Compound; Case; Method; Remark; ¹¹⁵In Fermi contact hyperfine coupling [MHz]; Weakest principal hyperfine coupling to the indium-115 nucleus [MHz]; Principal ¹¹⁵In hyperfine coupling constant of intermediate magnitude [MHz]; ¹¹⁵In hyperfine coupling tensor principal component (largest in magnitude) [MHz]
low-density non-crystalline InGaZnO4 (mass density 5.24 g/cm³); "In atom (neighbours O at 2.06, 2.08, 2.16, 2.16 and 2.23 Å; nearest metal In at 3.21 Å; 4.41 Å from the defect) at an O vacancy (charge +1; the missing O was bonded to 1 In and 2 Zn; nearest metals Zn at 2.0 Å, In at 2.2 Å, Zn at 2.9 Å, Ga at 3.1 Å and Ga at 3.3 Å)"; HSE06 on r2SCAN geometries; "not checked against measurements; a learned potential made the glass; it may ionize in a larger cell; this method's Ga and In couplings were 30 to 70% too small in two measured radicals; the isotropic part lacks core polarization; this form is never the stable one in HSE06"; 261; 259; 260; 263